Calculated properties

Compound & System & Functional & Remark & Result \\
\hline
clean TiN (100) facet & reaction [C6H5O3P]H* + MoCl5 → [C6H5O3P]MoCl4* + HCl at a full inhibitor layer of phenylphosphonic acid (bound by PhPO3H2 → PC6H6O3* + ½ H2; 4.5 per nm²), less one molecule per cell,, 1.78 nm² surface unit cell, gas-phase pressure of 10 Pa & transition-state theory on r2SCAN+rVV10 & not checked against measurements; an unconfirmed saddle; each molecule is taken to wait as the bound ion; the adsorbed precursor is ionized, so this holds only at about one per cell; with estimated vibrations & log10 of the site-normalised net rate (s⁻¹) at 250 °C, parallel reactions not considered -9.8; log10 of the site-normalised net rate (s⁻¹) at 400 °C, parallel reactions not considered -5.2; log10 of the site-normalised net rate (s⁻¹) at 550 °C, parallel reactions not considered -2.8 \\
a-SiO₂ with an OH site density of 4.1 sites/nm² & reaction [C4H10O2Si]H* + Ru(EtCp)2 → [C4H10O2Si]Ru(EtCp)* + EtCpH (Ru(EtCp)2 = bis(ethylcyclopentadienyl)ruthenium) at a full inhibitor layer of butyltrihydroxysilane (bound by Si(nBu)(OH)3 + H* → SiC4H11O2* + H2O; 2.8 per nm²), 1.45 nm² surface unit cell, gas-phase pressure of 10 Pa & transition-state theory on rev-vdW-DF2//r2SCAN+rVV10 & not checked against measurements; one patch of a glass that a learned potential made; the slab has a lower form; with estimated vibrations & log10 of the site-normalised net rate (s⁻¹) at 150 °C, parallel reactions not considered -18.0; log10 of the site-normalised net rate (s⁻¹) at 250 °C, parallel reactions not considered -15.1; log10 of the site-normalised net rate (s⁻¹) at 350 °C, parallel reactions not considered -13.1 \\
Mo(110), with half a layer of O in threefold hollows (2×1) & reaction Ru(dmbd)(CO)3 → C9H9O3Ru* + H* (by C-H scission, on the surface's metal atoms; Ru(dmbd)(CO)3 = tricarbonyl(2,3-dimethylbutadiene)ruthenium), 1.12 nm² cell, gas at 10 Pa & transition-state theory on optB88-vdW//r2SCAN+rVV10 & r2SCAN+rVV10 missed its lab check on sticking probabilities; assumes that the H is carried off; includes a rearrangement of the surface & log10 of the site-normalised net rate (s⁻¹) at 150 °C, parallel reactions not considered -6.2; log10 of the site-normalised net rate (s⁻¹) at 250 °C, parallel reactions not considered -2.5; log10 of the site-normalised net rate (s⁻¹) at 350 °C, parallel reactions not considered -1.5; log10 of the site-normalised net rate (s⁻¹) at 450 °C, parallel reactions not considered -1.7 \\
clean W(110) surface & reaction [C8H18O3P]H* + HfCl4 → [C8H18O3P]HfCl3* + HCl at a full inhibitor layer of octylphosphonic acid (bound by OctPO3H2 → PC8H18O3* + ½ H2; 5.4 per nm²), 1.48 nm² surface unit cell, gas-phase pressure of 10 Pa & transition-state theory on r2SCAN+rVV10 & not checked against measurements; from a constrained structure, not a true saddle; the final products' energy is unknown; with estimated vibrations & log10 of the site-normalised net rate (s⁻¹) at 150 °C, parallel reactions not considered -48.0; log10 of the site-normalised net rate (s⁻¹) at 250 °C, parallel reactions not considered -39.1; log10 of the site-normalised net rate (s⁻¹) at 350 °C, parallel reactions not considered -33.0 \\